{"formula": "Cs5Ga18Ge10La12", "sg": "Pmm2, orthorhombic", "xc": "r2SCAN+rVV10", "density ρ [g/cm^3]": 5.39, "energy relative to competing phases [meV per atom]": 60, "cohesive energy (E_coh) [eV atom⁻¹]": 4.02, "density of states at the Fermi energy [per eV per atom]": 0.35}
{"formula": "Nb2Ta5Te", "sg": "P2_1/c, monoclinic", "xc": "DFT-r2SCAN", "density ρ [g/cm^3]": 12.09, "energy relative to competing phases [meV per atom]": 66, "cohesive energy (E_coh) [eV atom⁻¹]": 6.93, "density of states at the Fermi energy [per eV per atom]": 0.99}
{"formula": "ReSc2Si2", "sg": "P4/mbm, tetragonal", "xc": "DFT-r2SCAN", "density ρ [g/cm^3]": 6.68, "cohesive energy (E_coh) [eV atom⁻¹]": 5.75, "density of states at the Fermi energy [per eV per atom]": 0.388}
{"formula": "ordered MgSiAs0.5P1.5", "sg": "C2, monoclinic", "xc": "DFT-r2SCAN", "density ρ [g/cm^3]": 2.64, "energy relative to competing phases [meV per atom]": 3, "cohesive energy (E_coh) [eV atom⁻¹]": 3.72}
{"formula": "Ca2Ge2S3Sr2", "sg": "R-3m, rhombohedral", "xc": "r2SCAN+rVV10", "density ρ [g/cm^3]": 3.66, "energy relative to competing phases [meV per atom]": 29, "cohesive energy (E_coh) [eV atom⁻¹]": 4.68}
{"formula": "As8Ni9", "sg": "Fm-3m, cubic", "xc": "r2SCAN+rVV10", "density ρ [g/cm^3]": 7.03, "energy relative to competing phases [meV per atom]": 84, "cohesive energy (E_coh) [eV atom⁻¹]": 4.28, "density of states at the Fermi energy [per eV per atom]": 0.46}
{"formula": "Cd4InLi8SbSn2Te16", "sg": "Pm, monoclinic", "case": "without spin polarization", "xc": "r2SCAN+rVV10", "density ρ [g/cm^3]": 4.92, "cohesive energy (E_coh) [eV atom⁻¹]": 2.80}
{"formula": "LaSm2SbO7", "sg": "Cmcm", "xc": "DFT-r2SCAN", "density ρ [g/cm^3]": 7.03}
{"formula": "ordered Sn0.5Ge0.5Te", "sg": "Pmn2_1, orthorhombic", "xc": "optB86b-vdW", "density ρ [g/cm^3]": 6.23, "energy relative to competing phases [meV per atom]": 44}
{"formula": "F4GaK", "sg": "Pnma, orthorhombic", "xc": "DFT-r2SCAN", "density ρ [g/cm^3]": 3.53, "cohesive energy (E_coh) [eV atom⁻¹]": 4.23}
{"formula": "Cs2Ge3Te4", "sg": "P-3", "xc": "r2SCAN+rVV10", "density ρ [g/cm^3]": 4.67, "energy relative to competing phases [meV per atom]": 121, "cohesive energy (E_coh) [eV atom⁻¹]": 3.08}
{"formula": "NaAl5Ge", "sg": "P4/nmm", "xc": "r2SCAN+rVV10", "density ρ [g/cm^3]": 3.05, "energy relative to competing phases [meV per atom]": 43, "cohesive energy (E_coh) [eV atom⁻¹]": 3.48, "density of states at the Fermi energy [per eV per atom]": 0.29}
{"formula": "AlFe3Si2", "sg": "P6/mmm, hexagonal", "xc": "DFT-r2SCAN", "density ρ [g/cm^3]": 5.15, "cohesive energy (E_coh) [eV atom⁻¹]": 4.69, "density of states at the Fermi energy [per eV per atom]": 0.277}
{"formula": "AcHf2NbN4", "sg": "R-3m", "xc": "DFT-r2SCAN", "density ρ [g/cm^3]": 11.61, "energy relative to competing phases [meV per atom]": 128, "cohesive energy (E_coh) [eV atom⁻¹]": 6.75, "density of states at the Fermi energy [per eV per atom]": 0.31}
{"formula": "CrMg32O40V7", "sg": "P4/m, tetragonal", "xc": "r2SCAN+U", "density ρ [g/cm^3]": 3.99, "energy relative to competing phases [meV per atom]": 26}
{"formula": "AlCo2Ru3Sc8Zr4", "sg": "Immm, orthorhombic", "xc": "DFT-r2SCAN", "density ρ [g/cm^3]": 5.43, "energy relative to competing phases [meV per atom]": 64, "cohesive energy (E_coh) [eV atom⁻¹]": 5.16, "density of states at the Fermi energy [per eV per atom]": 0.60}
{"formula": "Cu3Au-type Pt3Sn", "xc": "DFT-PBEsol", "density ρ [g/cm^3]": 18.18, "energy relative to competing phases [meV per atom]": -72, "density of states at the Fermi energy [per eV per atom]": 0.32}
{"formula": "Be2Li6O5", "sg": "C2, monoclinic", "xc": "DFT-r2SCAN", "density ρ [g/cm^3]": 2.20, "energy relative to competing phases [meV per atom]": 62, "cohesive energy (E_coh) [eV atom⁻¹]": 4.64}
{"formula": "FO2Ta", "sg": "Imma, orthorhombic", "xc": "r2SCAN+rVV10", "density ρ [g/cm^3]": 6.53, "energy relative to competing phases [meV per atom]": 11, "cohesive energy (E_coh) [eV atom⁻¹]": 7.00}
{"formula": "ordered GeTe0.5Se0.5", "sg": "P6_3mc, hexagonal", "xc": "DFT-r2SCAN", "density ρ [g/cm^3]": 5.36, "energy relative to competing phases [meV per atom]": 16, "cohesive energy (E_coh) [eV atom⁻¹]": 3.27}
{"formula": "Cs2Li7Sb3", "sg": "R3m", "xc": "r2SCAN+rVV10", "density ρ [g/cm^3]": 3.47, "energy relative to competing phases [meV per atom]": 56, "cohesive energy (E_coh) [eV atom⁻¹]": 2.43}
{"formula": "N4Si2Ta", "sg": "P6_3/mmc, hexagonal", "xc": "DFT-r2SCAN", "density ρ [g/cm^3]": 6.44, "energy relative to competing phases [meV per atom]": 104, "cohesive energy (E_coh) [eV atom⁻¹]": 6.39}
{"formula": "TaTe2", "sg": "C2/m, monoclinic", "xc": "r2SCAN+D4", "density ρ [g/cm^3]": 8.89, "energy relative to competing phases [meV per atom]": -43, "density of states at the Fermi energy [per eV per atom]": 0.28, "measured": "TaTe2 (phase not stated): density = 9.4 g/cm³ (monoclinic)"}
{"formula": "Ag2Au10Cu21Pd3", "sg": "C2/m, monoclinic", "xc": "DFT-PBEsol", "density ρ [g/cm^3]": 13.09, "energy relative to competing phases [meV per atom]": 29, "density of states at the Fermi energy [per eV per atom]": 0.27}